Computed values

Compound	Case	Method	Remark	Segregation energy from a substitutional site in bulk MoSi2 (negative if bound) (most stable site) [eV]
Si substituting for Mo at the (103)[010] symmetric tilt grain boundary in C11b MoSi2	one antisite atom per 0.99 nm²	DFT-r2SCAN	not checked against measurements	-0.86